Simulation summary

Compound  Symmetry  System  Theory  Remark  Result
Pd3Se2(0001) slab  R32  film thickness 5.2 Å  optB88-vdW  doubtful: it includes the strain energy of another functional's geometry  specific surface energy 1.1 J/m²
ThCr2Si2-type SrCo2Si2  -  neutral Si_Co, supercell of 25 atoms  GGA-PBEsol  -  electronic DOS in a window of about ±0.4 eV centered on the Fermi energy 0.591 states/eV per atom
Sr5Au2Ga  Fmmm  neutral V_Ga, pure-element reservoirs, 32-atom supercell  GGA-PBEsol  doubtful: it relaxed to a cell whose proportions differ from the given one's by over 8%  energy of formation 1.2 eV
Ca2RuIrSn4  Amm2  Hf_Ca (next to 3 Ir and 10 Sn), substituted fraction x = 1/8  HSE  -  electronic DOS in a window of about ±0.4 eV centered on the Fermi energy 0.348 states/eV per atom
copper metasilicate  Pmma  Se_O (2-fold site), substituted fraction x = 1/18  DD-RSH-CAM  not the ground state  calculated energy gap between occupied and unoccupied states 5.683 eV; cell spin magnetic moment 6 μ_B; maximum local spin moment 0.891 μ_B
La3AuS6  P-1  -  GGA-PBEsol  -  incompressibility 57 GPa
Ca3SiO  Imma  H_O, substituted fraction x = 1/6  r2SCAN+D3(BJ)-ATM  -  substitution energy E_sub 6.6 eV
ScNi2Au  P4/mmm  neutral Sc_Au, pure-element reservoirs, 32-atom supercell  PET-OMat-S (machine-learned potential)  -  energy of formation 0.9 eV
MnAu2Ag6  C2/m  -  GGA-PBEsol  doubtful  degree of spin polarisation around EF -20.06 %
La2Ir2Pt2P3  I-4m2  As_P (5-fold site), substituted fraction x = 1/12  optPBE-vdW  -  electronic DOS in a window of about ±0.4 eV centered on the Fermi energy 0.388 states/eV per atom
ScAsS  P4/nmm  (100) surface, 7.3 Å film  r²SCAN  -  specific surface energy 0.6 J/m²
Y3NiAlS7  P63  As_S (site 3 of 3), substituted fraction x = 1/14  r²SCAN  -  substitution energy E_sub 2.1 eV
Cu3Au-type Ni3In  -  Bi_In, substituted fraction x = 1/8  GGA-PBEsol  -  electronic DOS in a window of about ±0.4 eV centered on the Fermi energy 1.130 states/eV per atom; degree of spin polarisation around EF -21.44 %; cell spin magnetic moment 4.232 μ_B; maximum local spin moment 0.212 μ_B
Ca2AlSi(010) slab  Amm2  film thickness 11.1 Å  r²SCAN  -  calculated E_gap 0.0 eV
Ga4Al2P3Sb3  P3m1  neutral V_Ga (site 2 of 4), supercell of 36 atoms  AM05  doubtful  cell spin magnetic moment 0.412 μ_B; maximum local spin moment 0.097 μ_B
Ti5Ge3  P63/mcm  Ni substituting for Ge, 1 in 12  GGA-PBEsol  -  electronic DOS in a window of about ±0.4 eV centered on the Fermi energy 0.801 states/eV per atom
η2-AlCu  C2/m  Hg substituting for Al (next to 3 Al and 8 Cu), 5% Hg  r2SCAN+SOC  -  electronic DOS in a window of about ±0.4 eV centered on the Fermi energy 0.210 states/eV per atom
ScRhPtIn  -  film with its surfaces parallel to the (100) planes, roughly 11 Å in thickness, outermost In sites occupied by Ga  HSE  -  electronic DOS in a window of about ±0.2 eV centered on the Fermi energy 0.305 states/eV per atom
Y2PdGa2  C2/m  -  GGA-PBEsol  -  atomic volume 21 Å³ per atom
SrAg2InGa  Imm2  -  PET-OMat-S (machine-learned potential)  -  lowest optical phonon frequency at Γ (imaginary shown as negative) 54.17 1/cm
YScCu  I4mm  -  PET-OMat-S (machine-learned potential)  -  formation energy from the elements -0.1 eV atom⁻¹
HfV3  Fm-3m  -  RPA@PBEsol  doubtful: it includes the strain energy of another functional's geometry  formation energy from the elements 0.1 eV atom⁻¹
BaSrRu2O6  I-42m  -  PBEsol+DMFT  -  largest paramagnetic-state d-shell local moment at long times 1.132 μ_B; instantaneous d-shell moment (maximum over sites) 1.818 μ_B
beryllium nitride(10-10) slab  P63/mmc  film thickness 4.9 Å  PET-OMat-S (machine-learned potential)  -  specific surface energy 1.6 J/m²